First-principles data

Calculations on c-In₂O₃ with the study of doping limits (r2SCAN+rVV10, against HSE06's band edges) yield a lowest Fermi level attainable by p-type doping, referenced to the VBM of 0.82 eV and an E_CBM − E_pin for n-type doping of -2.13 eV. Calculations on GeN₄Pr₆ (Cmcm, #63) with r²SCAN yield a density of 7.09 g/cm^3, a decomposition energy (negative if stable) of 11 meV per atom and a DOS at the Fermi level of 0.31 per eV per atom. With r²SCAN, we obtain for H in an interstitial position in Ca₂O₈Zr₃ (C2/m, #12) (remark: may include the filling of a band) an interstitial hydrogen binding energy of -1.74 eV. Calculations on a (210) slab of A15 AuNb₃ with r2SCAN+rVV10 yield a work function Φ of 4.28 eV. Calculations on AuCeRh₂ (P4/mmm, #123) with r²SCAN yield a net magnetization of 0.00 μ_B/atom. Calculations on a Ge dopant on a Bi site in Bi₂OSr₄ (I4mm, #107) with r2SCAN+rVV10, against HSE06's band edges yield an acceptor energy level E_A measured from the top of the valence band of 0.43 eV, a depth of the defect's deepest level from the nearer band edge of 0.43 eV, a peak emission energy E_em of the defect of 0.77 eV and a classical capture barrier height in the configuration coordinate diagram of 0.63 eV. When ZnWO4 (P2/c) is measured, the formation enthalpy is -293 kcal/mol, or -2.12 eV/atom (298 K). With r²SCAN, we obtain for ZnWO4 (P2/c) a heat of formation of -2.14 eV atom⁻¹. With DD-r2SCANH with spin-orbit coupling, we obtain for Cu₂GeS₄Zn (Pc, #7) an excess of the smallest direct bandgap over the fundamental bandgap at the DD-r2SCANH level of 0.00 eV. With r2SCAN+rVV10, we obtain for a (111) slab of Hg₃I₄In (Cmcm, #63) a surface energy γ of 0.20 J/m^2. Calculations on a (001) slab of Mn₅Si₂ (P4₁2₁2, #92) with r²SCAN yield a surface energy γ of 1.75 J/m^2. With r²SCAN, we obtain for GaIr₁₇La₂₇ (P1, #1) a V/N of 26.9 Å^3/atom. Calculations on ZnSn(BO3)2 (R-3) with r²SCAN yield a V/N of 9.6 Å^3/atom. With r2SCAN+rVV10, we obtain for a (312) slab of Hf₂In (I4/mcm, #140) a work function Φ of 4.18 eV. With r²SCAN, we obtain for the (100) surface of SmNb2N4 (Pnma) a surface energy γ of 1.53 J/m^2. With r2SCAN+rVV10, we obtain for rock-salt CaS (Fm3̄m, #225) a shear modulus μ of 44 GPa and a Young's modulus of 108 GPa. With r²SCAN, we obtain for ordered Hf₂.₅Zr₁.₅N (Ibam, #72) (remark: the magnetic order is undecided) a net magnetization of 0.04 μ_B/atom. Calculations on Cd₄Dy (Imma, #74) with r²SCAN (remark: 4f moments left out) yield a net magnetization of 0.00 μ_B/atom. With r²SCAN, we obtain for a (102) slab of HgPd₅Sb (P4/mmm, #123) a work function Φ of 4.62 eV. With r²SCAN, we obtain for He in an interstitial position in In₃Te₂ (R3̄m, #166) an interstitial helium binding energy of -0.82 eV, a volume change on inserting one He atom of 13.1 Å3 and a net spin moment change of the simulation cell after inserting one helium atom of 0.00 μ_B. With r2SCAN+rVV10, we obtain for Ga₂STe₂ (Imm2, #44) a heat of formation of -0.50 eV atom⁻¹. Calculations on a neutral vacant Pt site in CdPtSi (Pnma, #62) with r²SCAN yield a total magnetic moment change ΔM upon vacancy formation of 0.00 μ_B. With r²SCAN, we obtain for P in an interstitial position in inverse spinel Ga₂MgO₄ (Imma, #74) a volume change on inserting one P atom of 28.6 Å3 and a net spin moment change of the simulation cell after inserting one phosphorus atom of 0.00 μ_B. With r2SCAN+D4, we obtain for AlC₃La₃ (Pmma, #51) a density of 5.23 g/cm^3, a decomposition energy (negative if stable) of -12 meV per atom and a DOS at the Fermi level of 0.48 per eV per atom. Calculations on Re₅Ta₆Ti (Cmmm, #65) with r2SCAN+rVV10 yield a net magnetization of 0.00 μ_B/atom.